DFT results

clean (111) surface of palladium, surface Pd atom (bonded to 9 Pd, and to C and Mo of the adsorbate; level with the adsorbate-free surface's top heavy atom; one of 2 alike) beside reacted Mo(CO)6 (split into C5MoO5 (on Pd) and CO (on Pd)), coverage 0.95 per nm² | r2SCAN+rVV10 (remark: other products may be lower) | shortest bond length Pd-Pd: 2.71 Å | longest bond length Pd-Pd: 2.91 Å | bond length Pd-C (to the adsorbate): 2.23 Å | bond length Pd-Mo (to the adsorbate): 2.64 Å